* SrLa2ZnO5 [I4/mcm, No. 140]: r²SCAN volume 15 Å^3/atom
* SrIn2O4 [Pnma], (100) surface: r²SCAN E_vac − E_VBM 3.8 eV
* Nb11N14 [P31, No. 144]: r²SCAN volume 11 Å^3/atom
* LaNi9Ge4 [I4/mcm, No. 140]: r²SCAN shear modulus μ 52 GPa, Young modulus 141 GPa
* Bi12SnO19 [R3, No. 146]: r2SCAN+rVV10 calculated density 9.26 g/cc, formation energy ΔEcp relative to the most competing phases 29 meV/atom, E_coh 4.11 eV per atom
* Mg3(PO4)2 [Cmce]: HSE calculated minimum direct energy gap 7.40 eV, calculated density 3.40 g/cc, formation energy ΔEcp relative to the most competing phases 85 meV/atom; vs experiment: Mg3(PO4)2 (farringtonite, P21/c): density = 2.76 g/cm³ (calculated X-ray density)
* Ca3C3Se (10-11) surface [P-6m2, No. 187]: r²SCAN (remark: may be polar) surface energy per unit area 0.9 J m⁻²
* Zr6Sn16TaTcO48 [P-31m, No. 162]: r²SCAN largest local moment 1.30 Bohr magnetons, magnetization 0.00 T, energy of the lowest non-ferromagnetic order relative to the ferromagnetic state -7.1 meV per magnetic atom
* CaIrGe (001) surface [P4/nmm, No. 129]: r²SCAN electron work function 2.4 eV
* CsBaBiTeO6 [P4/nmm]: r²SCAN magnetic moment 0.0 μ_B/atom
* Cm3TaO7 [Pnma, No. 62]: r²SCAN ΔHf -3.5 eV per atom
* Mg3Hf5O13 [P1, No. 1]: r²SCAN calculated density 7.75 g/cc, formation energy ΔEcp relative to the most competing phases 77 meV/atom, E_coh 7.01 eV per atom